Relaxed structures from a DFT study of Sc on Ga's site next to a vacancy of N in GaN (P63mc)

They can include metastable forms and reference structures, such as a clean host or a free molecule. Learned potentials proposed many of the starting structures, and made any amorphous part.

A periodic cell (Ga149N149Sc, charge +1), relaxed in HSE06:
299
Lattice="15.9242 0 0 -7.9621 13.7908 0 0 0 15.534" pbc="T T T"
Ga 0.002 1.831 0.001
Ga 3.181 1.831 0.001
Ga 6.369 1.84 0.001
Ga 9.553 1.84 -0.001
Ga 12.738 1.84 0.001
Ga 1.591 4.598 0.026
Ga 7.962 4.598 0
Ga 11.145 4.598 0
Ga -3.191 7.359 0.005
Ga -0.007 7.365 0.011
Ga 3.189 7.365 0.011
Ga 6.374 7.359 0.005
Ga 9.553 7.356 0.002
Ga -4.779 10.113 0
Ga -1.597 10.118 0.004
Ga 1.591 10.12 0.004
Ga 4.779 10.118 0.004
Ga 7.962 10.113 0
Ga -6.371 12.865 0.001
Ga -3.187 12.871 0.001
Ga -0.001 12.875 0
Ga 3.184 12.875 0
Ga 6.37 12.871 0.001
N 0 1.843 1.949
N 3.183 1.843 1.949
N -1.588 4.597 1.949
N 4.771 4.597 1.949
N 6.368 1.84 1.951
N 9.553 1.84 1.951
N 12.739 1.84 1.951
N 1.591 4.595 1.964
N 7.96 4.597 1.951
N 11.147 4.597 1.951
N -3.185 7.355 1.955
N -0.002 7.357 1.96
N 3.185 7.357 1.96
N 6.368 7.354 1.955
N 9.553 7.355 1.953
N -4.778 10.113 1.951
N -1.594 10.114 1.955
N 1.591 10.114 1.956
N 4.776 10.114 1.955
N 7.961 10.113 1.951
N -6.371 12.872 1.951
N -3.187 12.873 1.952
N -0.001 12.873 1.952
N 3.184 12.873 1.952
N 6.37 12.873 1.952
Ga 1.591 0.918 2.588
Ga 4.777 0.919 2.587
Ga 7.962 0.92 2.588
Ga 11.145 0.92 2.588
Ga 14.329 0.919 2.587
Ga -0.003 3.676 2.598
Ga 3.186 3.676 2.598
Ga 6.369 3.678 2.587
Ga 9.553 3.677 2.587
Ga 12.738 3.678 2.587
Ga -1.594 6.437 2.594
Ga 1.591 6.44 2.593
Ga 4.777 6.437 2.594
Ga 7.962 6.435 2.589
Ga 11.145 6.435 2.589
Ga -3.187 9.195 2.59
Ga -0.002 9.197 2.595
Ga 3.185 9.197 2.595
Ga 6.369 9.195 2.59
Ga 9.553 9.194 2.588
Ga -4.778 11.951 2.588
Ga -1.593 11.954 2.588
Ga 1.591 11.955 2.589
Ga 4.776 11.954 2.588
Ga 7.961 11.951 2.588
N 1.591 0.918 4.54
N 4.776 0.919 4.54
N 7.961 0.92 4.54
N 11.146 0.92 4.54
N 14.331 0.919 4.54
N 0 3.677 4.55
N 3.183 3.677 4.55
N 6.367 3.677 4.54
N 9.553 3.677 4.54
N 12.739 3.677 4.54
N -1.591 6.434 4.548
N 1.591 6.434 4.549
N 4.774 6.434 4.548
N 7.961 6.434 4.541
N 11.146 6.434 4.541
N -3.186 9.193 4.542
N -0.001 9.191 4.548
N 3.183 9.191 4.548
N 6.368 9.193 4.542
N 9.553 9.193 4.54
N -4.778 11.95 4.54
N -1.593 11.951 4.541
N 1.591 11.952 4.541
N 4.776 11.951 4.541
N 7.961 11.95 4.54
Ga -0.002 1.834 5.175
Ga 3.184 1.833 5.175
Ga 6.37 1.838 5.175
Ga 9.553 1.838 5.175
Ga 12.737 1.838 5.175
Ga -1.596 4.596 5.178
Ga 1.591 4.598 5.182
Ga 4.779 4.596 5.178
Ga 7.962 4.596 5.175
Ga 11.145 4.596 5.175
Ga -3.188 7.355 5.176
Ga 0.001 7.354 5.185
Ga 3.182 7.354 5.185
Ga 6.37 7.355 5.176
Ga 9.553 7.354 5.175
Ga -4.779 10.111 5.176
Ga -1.595 10.113 5.176
Ga 1.591 10.116 5.177
Ga 4.778 10.113 5.176
Ga 7.962 10.111 5.176
Ga -6.371 12.867 5.174
Ga -3.186 12.869 5.174
Ga -0.001 12.872 5.176
Ga 3.184 12.872 5.176
Ga 6.368 12.869 5.174
N -0.001 1.833 7.131
N 3.184 1.833 7.131
N 6.369 1.838 7.129
N 9.553 1.838 7.129
N 12.738 1.837 7.129
N -1.594 4.593 7.134
N 1.591 4.595 7.149
N 4.776 4.593 7.134
N 7.961 4.595 7.13
N 11.146 4.595 7.13
N -3.186 7.354 7.129
N 6.369 7.354 7.129
N 9.553 7.353 7.128
N -4.778 10.11 7.129
N -1.594 10.111 7.13
N 1.591 10.114 7.13
N 4.776 10.111 7.13
N 7.961 10.11 7.129
N -6.371 12.866 7.127
N -3.186 12.868 7.128
N -0.001 12.871 7.129
N 3.184 12.871 7.129
N 6.368 12.868 7.128
N 0.005 7.349 7.15
N 3.177 7.349 7.15
Ga 1.591 0.909 7.759
Ga 4.781 0.913 7.76
Ga 7.962 0.918 7.763
Ga 11.145 0.918 7.763
Ga 14.326 0.913 7.76
Ga -0.007 3.667 7.751
Ga 3.19 3.667 7.751
Ga 6.373 3.674 7.764
Ga 9.553 3.676 7.764
Ga 12.734 3.674 7.764
Ga -1.6 6.434 7.762
Ga 1.591 6.429 7.784
Ga 4.783 6.434 7.762
Ga 7.963 6.434 7.763
Ga 11.144 6.434 7.763
Ga -3.186 9.193 7.764
Ga -0.001 9.2 7.762
Ga 3.183 9.2 7.762
Ga 6.369 9.193 7.764
Ga 9.553 9.192 7.763
Ga -4.777 11.947 7.762
Ga 7.96 11.947 7.762
Ga -1.592 11.951 7.762
Ga 1.591 11.954 7.765
Ga 4.775 11.951 7.762
N 1.591 0.909 9.714
N 4.78 0.913 9.715
N 7.961 0.92 9.718
N 11.146 0.92 9.718
N 14.327 0.913 9.715
N -0.007 3.66 9.724
N 3.19 3.66 9.724
N 6.366 3.676 9.721
N 9.553 3.677 9.719
N 12.741 3.676 9.721
N -1.601 6.431 9.716
N 4.784 6.431 9.716
N 7.963 6.433 9.716
N 11.144 6.433 9.716
N -3.184 9.192 9.719
N 0 9.199 9.715
N 3.182 9.199 9.715
N 6.367 9.192 9.719
N 9.553 9.191 9.717
N -4.777 11.948 9.716
N 7.959 11.948 9.716
N -1.592 11.952 9.716
N 1.591 11.953 9.719
N 4.775 11.952 9.716
N 1.591 6.411 9.805
Ga -0.005 1.811 10.343
Ga 3.187 1.811 10.343
Ga 1.591 4.538 10.304
Ga -1.599 4.598 10.348
Ga 4.782 4.598 10.348
Ga -0.037 7.376 10.348
Ga 3.22 7.376 10.348
Ga 6.371 1.836 10.352
Ga 9.553 1.838 10.352
Ga 12.736 1.836 10.352
Ga 7.963 4.596 10.352
Ga 11.144 4.596 10.352
Ga -3.196 7.356 10.353
Ga 6.378 7.356 10.353
Ga 9.553 7.354 10.352
Ga -4.779 10.11 10.353
Ga -1.597 10.118 10.354
Ga 1.591 10.119 10.356
Ga 4.78 10.118 10.354
Ga 7.962 10.11 10.353
Ga -6.371 12.858 10.35
Ga -3.184 12.865 10.351
Ga -0.001 12.873 10.353
Ga 3.184 12.873 10.353
Ga 6.367 12.865 10.351
N 0.006 1.824 12.298
N 3.176 1.824 12.298
N 6.363 1.842 12.306
N 9.553 1.841 12.306
N 12.744 1.842 12.306
N -1.56 4.604 12.306
N 4.742 4.604 12.306
N 7.954 4.597 12.307
N 11.153 4.597 12.307
N -3.202 7.356 12.306
N -0.062 7.396 12.295
N 3.245 7.396 12.295
N 6.384 7.356 12.306
N 9.553 7.354 12.306
N -4.78 10.112 12.306
N -1.604 10.129 12.307
N 1.591 10.118 12.31
N 4.787 10.129 12.307
N 7.963 10.112 12.306
N -6.371 12.863 12.304
N -3.191 12.874 12.305
N -0.003 12.876 12.307
N 3.185 12.876 12.307
N 6.373 12.874 12.305
Ga 1.591 0.895 12.947
Ga 4.785 0.91 12.946
Ga 7.962 0.923 12.944
Ga 11.145 0.923 12.944
Ga 14.322 0.91 12.946
Ga -0.003 3.63 12.934
Ga 3.186 3.63 12.934
Ga 6.367 3.674 12.946
Ga 9.553 3.677 12.944
Ga 12.74 3.674 12.946
Sc 1.591 6.375 12.867
Ga 7.969 6.436 12.947
Ga 11.138 6.436 12.947
Ga -3.19 9.198 12.945
Ga -0.015 9.226 12.95
Ga 3.198 9.226 12.95
Ga 6.372 9.198 12.945
Ga 9.553 9.193 12.944
Ga -4.778 11.946 12.944
Ga 7.961 11.946 12.944
Ga -1.596 11.962 12.946
Ga 1.591 11.961 12.945
Ga 4.779 11.962 12.946
Ga -1.623 6.452 12.953
Ga 4.806 6.452 12.954
N 1.591 0.917 14.894
N 4.773 0.923 14.895
N 7.96 0.923 14.895
N 11.147 0.923 14.895
N 14.334 0.923 14.895
N 0.012 3.683 14.878
N 3.171 3.683 14.878
N 6.363 3.68 14.894
N 9.553 3.679 14.895
N 12.744 3.68 14.894
N -1.595 6.439 14.9
N 1.591 6.434 14.916
N 4.778 6.439 14.9
N 7.961 6.436 14.898
N 11.146 6.436 14.898
N -3.185 9.195 14.897
N -0.002 9.199 14.9
N 3.185 9.199 14.9
N 6.368 9.195 14.897
N 9.553 9.193 14.896
N -4.778 11.952 14.896
N -1.594 11.956 14.898
N 1.591 11.956 14.897
N 4.777 11.956 14.898
N 7.961 11.952 14.896
Ga -1.595 4.603 15.532
Ga 4.778 4.603 15.532

A periodic cell (Ga149N149Sc, net moment 1 μB), relaxed in HSE06:
299
Lattice="15.9242 0 0 -7.9621 13.7908 0 0 0 15.534" pbc="T T T"
Ga -0.005 1.837 0.001
Ga 12.735 1.837 0
Ga -1.6 4.595 0.005
Ga 1.579 4.588 0.009
Ga 11.141 4.596 -0.001
Ga 3.161 7.347 0.012
Ga -3.196 7.355 0.004
Ga -0.021 7.357 0.013
Ga -4.782 10.116 0
Ga -1.602 10.117 0.004
Ga 1.581 10.113 0.006
Ga -0.006 12.875 0
Ga 3.18 12.869 0
Ga 6.366 12.871 -0.001
N 6.366 1.841 1.948
N 4.772 4.605 1.932
N 7.96 4.597 1.946
N 6.359 7.353 1.932
N 9.55 7.356 1.95
N -0.004 1.838 1.955
N 3.183 1.841 1.95
N 9.552 1.838 1.951
N 12.736 1.837 1.954
N -1.596 4.596 1.958
N 1.587 4.592 1.962
N 11.144 4.596 1.952
N 3.18 7.349 1.962
N -3.19 7.355 1.957
N -0.009 7.357 1.966
N -4.781 10.115 1.953
N -1.597 10.115 1.958
N 1.584 10.114 1.961
N 4.776 10.114 1.954
N 7.959 10.113 1.951
N -6.372 12.873 1.952
N -3.188 12.873 1.951
N -0.003 12.872 1.954
N 3.181 12.869 1.955
N 6.367 12.871 1.954
Ga 1.59 0.921 2.588
Ga 4.774 0.921 2.585
Ga 7.959 0.921 2.585
Ga 11.144 0.918 2.588
Ga 14.329 0.918 2.589
Ga -0.005 3.675 2.594
Ga 3.184 3.68 2.583
Ga 6.364 3.681 2.576
Ga 9.551 3.677 2.585
Ga 12.735 3.676 2.59
Ga -1.599 6.435 2.595
Ga 1.585 6.433 2.592
Ga 4.774 6.436 2.588
Ga 7.955 6.437 2.575
Ga 11.142 6.435 2.588
Ga -3.189 9.194 2.59
Ga -0.006 9.195 2.599
Ga 3.181 9.194 2.584
Ga 6.366 9.192 2.581
Ga 9.552 9.194 2.586
Ga -4.78 11.953 2.587
Ga -1.596 11.954 2.589
Ga 1.588 11.952 2.593
Ga 4.775 11.95 2.59
Ga 7.96 11.952 2.587
N 1.592 0.92 4.541
N 4.776 0.919 4.538
N 7.962 0.918 4.539
N 11.146 0.918 4.541
N 14.331 0.919 4.543
N 0 3.677 4.547
N 3.184 3.678 4.538
N 6.369 3.677 4.531
N 9.555 3.676 4.538
N 12.739 3.676 4.543
N -1.592 6.434 4.549
N 1.593 6.435 4.547
N 4.778 6.434 4.541
N 7.962 6.435 4.53
N 11.147 6.434 4.54
N -3.186 9.193 4.543
N 3.184 9.192 4.542
N 6.368 9.193 4.538
N 9.554 9.194 4.538
N 1.592 11.948 4.548
N 4.777 11.948 4.545
N -4.778 11.952 4.541
N -1.594 11.952 4.542
N 7.962 11.952 4.54
N 0.001 9.192 4.553
Ga 0 1.838 5.179
Ga 3.184 1.839 5.175
Ga 6.369 1.838 5.171
Ga 9.554 1.837 5.175
Ga 12.739 1.837 5.178
Ga -1.594 4.595 5.181
Ga 1.593 4.597 5.181
Ga 4.778 4.592 5.17
Ga 7.962 4.596 5.167
Ga 11.146 4.595 5.176
Ga -3.186 7.354 5.178
Ga 0.001 7.352 5.185
Ga 3.185 7.355 5.178
Ga 6.374 7.354 5.169
Ga 9.555 7.354 5.171
Ga -4.778 10.113 5.176
Ga -1.594 10.113 5.179
Ga 1.596 10.109 5.186
Ga 4.774 10.109 5.181
Ga 7.962 10.113 5.172
Ga -6.37 12.871 5.176
Ga -3.186 12.871 5.176
Ga -0.001 12.87 5.177
Ga 3.185 12.87 5.177
Ga 6.37 12.87 5.177
N 0.002 1.84 7.133
N 3.186 1.837 7.128
N 6.372 1.834 7.124
N 9.556 1.836 7.128
N 12.74 1.837 7.131
N -1.59 4.595 7.133
N 1.596 4.601 7.137
N 4.781 4.587 7.121
N 7.966 4.594 7.121
N 11.15 4.595 7.128
N 0.01 7.349 7.142
N -3.18 7.354 7.131
N 3.194 7.353 7.137
N 6.381 7.354 7.119
N 9.561 7.354 7.123
N -4.775 10.113 7.128
N -1.591 10.112 7.131
N 1.602 10.104 7.148
N 4.774 10.106 7.143
N 7.966 10.114 7.125
N -6.369 12.872 7.129
N -3.184 12.871 7.13
N 0.001 12.867 7.129
N 3.187 12.87 7.13
N 6.371 12.87 7.13
Ga 4.793 6.426 7.742
Ga 1.593 0.919 7.766
Ga 4.778 0.919 7.763
Ga 7.964 0.916 7.763
Ga 11.149 0.917 7.766
Ga 14.333 0.919 7.767
Ga 0.003 3.679 7.771
Ga 3.186 3.675 7.764
Ga 6.377 3.672 7.757
Ga 9.558 3.675 7.762
Ga 12.741 3.676 7.767
Ga -1.589 6.433 7.769
Ga 1.607 6.437 7.783
Ga 7.972 6.432 7.757
Ga 11.151 6.434 7.764
Ga -3.184 9.193 7.766
Ga -0.002 9.19 7.767
Ga 3.19 9.18 7.795
Ga 6.377 9.191 7.758
Ga 9.558 9.192 7.761
Ga -4.777 11.952 7.765
Ga -1.592 11.951 7.767
Ga 1.595 11.951 7.764
Ga 4.779 11.952 7.765
Ga 7.964 11.952 7.765
N 1.593 0.921 9.719
N 4.778 0.92 9.717
N 7.966 0.916 9.716
N 11.15 0.916 9.719
N 14.335 0.922 9.72
N 0.007 3.684 9.725
N 3.185 3.677 9.717
N 6.384 3.666 9.709
N 9.561 3.673 9.715
N 12.743 3.676 9.72
N -1.584 6.434 9.72
N 4.824 6.407 9.687
N 7.982 6.429 9.708
N 11.156 6.432 9.716
N -3.185 9.192 9.718
N -0.008 9.189 9.715
N 6.385 9.19 9.707
N 9.561 9.192 9.714
N -4.777 11.953 9.718
N -1.592 11.951 9.72
N 1.595 11.953 9.715
N 4.781 11.954 9.716
N 7.964 11.953 9.718
N 1.628 6.446 9.753
N 3.192 9.17 9.79
Ga 4.792 4.575 10.335
Ga 7.971 4.593 10.348
Ga 6.398 7.354 10.34
Ga 0.003 1.843 10.357
Ga 3.185 1.839 10.355
Ga 6.374 1.833 10.352
Ga 9.557 1.835 10.353
Ga 12.741 1.837 10.356
Ga -1.591 4.597 10.359
Ga 1.598 4.601 10.37
Ga 11.151 4.595 10.354
Ga 3.267 7.301 10.403
Ga -3.179 7.354 10.356
Ga 0.006 7.355 10.364
Ga 9.566 7.354 10.351
Ga -4.775 10.114 10.354
Ga -1.598 10.113 10.358
Ga 1.566 10.121 10.351
Ga 4.811 10.121 10.36
Ga 7.973 10.115 10.352
Ga -6.368 12.874 10.355
Ga -3.185 12.873 10.355
Ga 0 12.871 10.356
Ga 3.187 12.868 10.357
Ga 6.373 12.875 10.357
N 6.365 1.848 12.305
N 9.554 1.837 12.307
N 12.737 1.837 12.309
N 0.002 1.852 12.31
N 3.181 1.853 12.308
N -1.6 4.594 12.312
N 1.59 4.63 12.321
N 4.773 4.603 12.287
N 7.965 4.595 12.301
N 11.145 4.595 12.307
N -3.199 7.357 12.309
N -0.052 7.36 12.308
N 6.411 7.362 12.289
N 9.562 7.356 12.305
N -4.779 10.12 12.306
N -1.619 10.122 12.31
N 1.52 10.143 12.291
N 4.84 10.139 12.295
N 7.987 10.122 12.303
N -6.368 12.881 12.308
N -3.19 12.881 12.307
N -0.011 12.886 12.309
N 3.183 12.867 12.31
N 6.376 12.885 12.309
Ga 4.756 6.468 12.829
Ga 1.592 0.928 12.944
Ga 4.772 0.929 12.942
Ga 7.956 0.928 12.944
Ga 11.145 0.915 12.944
Ga 14.335 0.928 12.945
Ga 3.176 3.695 12.942
Ga 6.369 3.688 12.938
Ga 9.555 3.674 12.942
Ga 12.735 3.673 12.946
Ga 7.977 6.43 12.941
Ga 11.143 6.432 12.945
Sc 3.156 9.04 12.865
Ga -3.197 9.195 12.947
Ga -0.037 9.197 12.949
Ga 6.399 9.204 12.934
Ga 9.563 9.195 12.943
Ga -4.779 11.958 12.943
Ga -1.6 11.959 12.944
Ga 1.578 11.962 12.945
Ga 4.786 11.956 12.944
Ga 7.965 11.959 12.942
Ga -0.001 3.692 12.95
Ga -1.618 6.429 12.951
Ga 1.588 6.495 12.962
N 4.745 6.458 14.826
N 1.589 0.922 14.898
N 4.773 0.924 14.895
N 7.956 0.924 14.897
N 11.142 0.918 14.898
N 14.328 0.919 14.899
N -0.01 3.674 14.902
N 3.176 3.681 14.894
N 6.361 3.686 14.889
N 9.549 3.677 14.895
N 12.733 3.675 14.899
N -1.608 6.433 14.904
N 1.562 6.423 14.937
N 7.954 6.436 14.892
N 11.138 6.434 14.898
N -3.192 9.194 14.901
N -0.014 9.194 14.904
N 3.175 9.188 14.932
N 6.37 9.198 14.89
N 9.552 9.194 14.897
N -4.781 11.954 14.897
N -1.598 11.955 14.898
N 1.585 11.953 14.899
N 4.774 11.953 14.899
N 7.96 11.954 14.896
Ga 3.182 1.843 15.531
Ga 6.363 1.845 15.529
Ga 9.551 1.839 15.532
Ga 4.765 4.614 15.504
Ga 7.957 4.598 15.528
Ga 6.352 7.358 15.504
Ga 9.547 7.356 15.532
Ga 4.773 10.112 15.532
Ga 7.961 10.115 15.531
Ga -6.373 12.874 15.532
Ga -3.189 12.875 15.532

A periodic cell (Ga149N149Sc, net moment 1 μB), relaxed in HSE06:
299
Lattice="15.9242 0 0 -7.9621 13.7908 0 0 0 15.534" pbc="T T T"
Ga -0.002 1.832 0.001
Ga 3.184 1.827 0.003
Ga 6.37 1.832 0.001
Ga -1.591 4.595 0.001
Ga 1.591 4.577 0.018
Ga 4.777 4.577 0.018
Ga 7.959 4.595 0.001
Ga 11.146 4.597 -0.001
Ga 3.184 7.344 0.026
Ga -0.002 7.353 0.006
Ga 6.37 7.353 0.005
Ga -4.778 10.11 0
Ga -1.592 10.111 0
Ga 7.96 10.111 -0.001
Ga -6.371 12.865 -0.002
Ga -3.184 12.865 -0.002
N -0.001 12.871 1.949
N 3.184 12.872 1.947
N 6.37 12.871 1.949
N -0.001 1.835 1.953
N 3.184 1.832 1.955
N 6.369 1.835 1.953
N 9.554 1.839 1.951
N 12.739 1.839 1.951
N -1.592 4.596 1.954
N 1.592 4.587 1.967
N 4.776 4.587 1.966
N 7.961 4.596 1.954
N 11.146 4.597 1.952
N 3.184 7.347 1.976
N -3.185 7.353 1.951
N -0.002 7.354 1.958
N 6.37 7.354 1.958
N 9.554 7.353 1.951
N -4.778 10.111 1.953
N -1.594 10.112 1.952
N 1.59 10.113 1.951
N 4.778 10.113 1.951
N 7.962 10.112 1.952
N -6.37 12.868 1.952
N -3.186 12.868 1.952
Ga 1.591 0.915 2.59
Ga 4.778 0.915 2.589
Ga 7.963 0.918 2.586
Ga 11.146 0.92 2.585
Ga 14.33 0.918 2.587
Ga -0.004 3.672 2.594
Ga 3.184 3.668 2.598
Ga 6.372 3.672 2.594
Ga 9.554 3.678 2.589
Ga 12.738 3.678 2.589
Ga -1.594 6.434 2.59
Ga 1.589 6.43 2.594
Ga 4.779 6.43 2.594
Ga 7.962 6.434 2.59
Ga 11.146 6.435 2.589
Ga -3.185 9.191 2.588
Ga -0.001 9.194 2.587
Ga 3.184 9.194 2.583
Ga 6.369 9.194 2.587
Ga 9.554 9.191 2.588
Ga -4.778 11.949 2.588
Ga -1.592 11.95 2.586
Ga 1.592 11.952 2.582
Ga 4.776 11.952 2.582
Ga 7.961 11.95 2.586
N 1.591 0.918 4.542
N 4.777 0.918 4.542
N 7.962 0.921 4.54
N 11.146 0.923 4.538
N 14.331 0.921 4.54
N -0.003 3.677 4.545
N 3.184 3.674 4.548
N 6.371 3.677 4.545
N 9.554 3.679 4.542
N 12.739 3.68 4.542
N -1.594 6.435 4.543
N 1.59 6.433 4.545
N 4.778 6.433 4.545
N 7.963 6.435 4.543
N 11.146 6.437 4.543
N -3.186 9.192 4.541
N -0.002 9.194 4.539
N 3.184 9.198 4.538
N 6.371 9.194 4.539
N 9.554 9.192 4.541
N -4.778 11.951 4.541
N -1.593 11.952 4.539
N 1.591 11.956 4.536
N 4.777 11.956 4.535
N 7.962 11.952 4.539
Ga -0.001 1.838 5.178
Ga 3.184 1.835 5.18
Ga 6.369 1.838 5.178
Ga 9.554 1.841 5.176
Ga 12.739 1.841 5.176
Ga -1.594 4.598 5.181
Ga 1.591 4.595 5.178
Ga 4.777 4.595 5.178
Ga 7.962 4.598 5.18
Ga 11.146 4.598 5.179
Ga -3.185 7.355 5.18
Ga -0.002 7.355 5.175
Ga 3.184 7.358 5.169
Ga 6.37 7.355 5.175
Ga 9.554 7.355 5.18
Ga -4.778 10.112 5.176
Ga -1.594 10.114 5.175
Ga 1.589 10.117 5.168
Ga 4.779 10.117 5.167
Ga 7.962 10.114 5.175
Ga -6.37 12.87 5.177
Ga -3.185 12.87 5.177
Ga -0.002 12.874 5.173
Ga 3.184 12.875 5.17
Ga 6.37 12.873 5.173
N 0.001 1.842 7.131
N 3.184 1.837 7.132
N 6.367 1.842 7.131
N 9.553 1.843 7.129
N 12.74 1.843 7.129
N -1.591 4.601 7.134
N 1.594 4.597 7.13
N 4.774 4.597 7.13
N 7.96 4.601 7.134
N 11.146 4.6 7.133
N -3.184 7.355 7.134
N 0 7.356 7.127
N 3.184 7.365 7.122
N 6.368 7.357 7.127
N 9.552 7.355 7.134
N -4.778 10.113 7.13
N -1.596 10.115 7.127
N 1.584 10.123 7.119
N 4.784 10.123 7.119
N 7.964 10.115 7.127
N -6.37 12.871 7.13
N -3.186 12.871 7.13
N -0.005 12.878 7.125
N 3.184 12.879 7.122
N 6.373 12.878 7.125
Ga 3.184 9.211 7.739
Ga 1.591 0.919 7.766
Ga 4.777 0.919 7.766
Ga 7.96 0.924 7.765
Ga 11.146 0.925 7.764
Ga 14.332 0.924 7.765
Ga 0.002 3.68 7.767
Ga 3.184 3.676 7.765
Ga 6.367 3.68 7.767
Ga 9.553 3.681 7.767
Ga 12.74 3.681 7.767
Ga -1.588 6.439 7.772
Ga 1.597 6.439 7.756
Ga 4.772 6.439 7.755
Ga 7.957 6.439 7.772
Ga 11.146 6.438 7.77
Ga -3.186 9.195 7.766
Ga -0.003 9.195 7.757
Ga 6.371 9.195 7.757
Ga 9.554 9.195 7.766
Ga -4.778 11.951 7.765
Ga -1.593 11.953 7.764
Ga 1.59 11.962 7.755
Ga 4.778 11.962 7.755
Ga 7.961 11.953 7.764
N 1.591 0.917 9.72
N 4.777 0.917 9.72
N 7.958 0.929 9.718
N 11.146 0.93 9.717
N 14.334 0.929 9.718
N 0.004 3.682 9.721
N 3.184 3.672 9.718
N 6.364 3.682 9.721
N 9.551 3.685 9.721
N 12.741 3.685 9.721
N -1.58 6.443 9.729
N 1.603 6.434 9.707
N 4.766 6.434 9.706
N 7.949 6.443 9.729
N 11.146 6.441 9.725
N -3.186 9.194 9.719
N -0.006 9.192 9.709
N 3.184 9.248 9.688
N 6.374 9.192 9.709
N 9.554 9.194 9.719
N -4.778 11.95 9.719
N -1.592 11.952 9.718
N 1.587 11.976 9.705
N 4.781 11.976 9.705
N 7.96 11.952 9.718
Ga 1.57 10.14 10.326
Ga 4.798 10.14 10.326
Ga 3.184 12.881 10.348
Ga 0.003 1.843 10.355
Ga 3.184 1.834 10.354
Ga 6.366 1.843 10.355
Ga 9.552 1.846 10.354
Ga 12.74 1.846 10.354
Ga -1.587 4.601 10.356
Ga 1.599 4.6 10.351
Ga 4.769 4.6 10.351
Ga 7.956 4.601 10.356
Ga 11.146 4.601 10.356
Ga -3.179 7.356 10.357
Ga 0.025 7.356 10.36
Ga 3.185 7.388 10.357
Ga 6.343 7.356 10.36
Ga 9.548 7.356 10.357
Ga -4.778 10.111 10.354
Ga -1.594 10.112 10.352
Ga 7.963 10.112 10.352
Ga -6.37 12.869 10.354
Ga -3.185 12.869 10.354
Ga -0.005 12.882 10.353
Ga 6.373 12.882 10.353
N 0.005 1.842 12.309
N 3.184 1.822 12.308
N 6.364 1.842 12.309
N 9.552 1.846 12.308
N 12.741 1.846 12.308
N -1.584 4.6 12.31
N 1.605 4.584 12.307
N 4.763 4.584 12.307
N 7.952 4.6 12.31
N 11.146 4.6 12.309
N 0.082 7.347 12.321
N 6.287 7.347 12.321
N -3.167 7.35 12.312
N 9.536 7.35 12.312
N -4.778 10.107 12.308
N -1.602 10.107 12.306
N 1.538 10.148 12.275
N 4.83 10.148 12.275
N 7.97 10.107 12.306
N -6.37 12.865 12.307
N -3.185 12.865 12.307
N -0.008 12.885 12.306
N 3.184 12.879 12.302
N 6.376 12.885 12.306
Sc 3.184 9.044 12.801
Ga 1.59 0.911 12.945
Ga 4.778 0.911 12.945
Ga 7.959 0.927 12.944
Ga 11.146 0.926 12.941
Ga 14.334 0.927 12.944
Ga 0.003 3.677 12.948
Ga 3.184 3.651 12.949
Ga 6.365 3.677 12.948
Ga 9.551 3.684 12.944
Ga 12.741 3.684 12.944
Ga -1.559 6.436 12.947
Ga 7.927 6.436 12.947
Ga 11.146 6.436 12.943
Ga -3.188 9.19 12.946
Ga -0.01 9.199 12.945
Ga 6.378 9.199 12.945
Ga 9.556 9.19 12.946
Ga -4.778 11.946 12.943
Ga -1.591 11.949 12.941
Ga 7.959 11.949 12.941
Ga 1.586 11.965 12.938
Ga 4.782 11.965 12.938
Ga 1.7 6.398 12.982
Ga 4.668 6.398 12.981
N 1.59 0.913 14.898
N 4.778 0.913 14.898
N 7.963 0.918 14.897
N 11.146 0.92 14.894
N 14.33 0.918 14.897
N 0 3.671 14.9
N 3.184 3.665 14.903
N 6.369 3.671 14.9
N 9.553 3.679 14.897
N 12.74 3.679 14.897
N -1.59 6.434 14.897
N 1.586 6.416 14.939
N 4.782 6.416 14.938
N 7.958 6.434 14.897
N 11.146 6.436 14.896
N -3.186 9.191 14.898
N -0.001 9.19 14.897
N 3.184 9.168 14.913
N 6.37 9.19 14.897
N 9.554 9.191 14.898
N -4.778 11.948 14.897
N -1.592 11.948 14.895
N 1.592 11.949 14.892
N 4.776 11.949 14.892
N 7.96 11.948 14.895
Ga 9.554 1.839 15.532
Ga 12.738 1.839 15.532
Ga -3.184 7.353 15.531
Ga 9.553 7.353 15.531
Ga 1.601 10.105 15.527
Ga 4.767 10.105 15.527
Ga 0.001 12.868 15.53
Ga 3.184 12.87 15.527
Ga 6.367 12.868 15.53
